First-principles data

F diffusing along the Rh(111)/TiN(111) CSL interface (Ti termination), coincidence-site match of 16:13 surface cells, θ = 13.9°, TiN strain -0.4%, -0.4% | r²SCAN (remark: this method missed its lab check; an idealized interface) | substitutional F energy relative to the most stable F site there 0.07 eV | substitutional fluorine–rhodium vacancy pair energy relative to the most stable fluorine state there 0.78 eV | excess energy of F on an interstitial site over the most favorable F configuration there 0.00 eV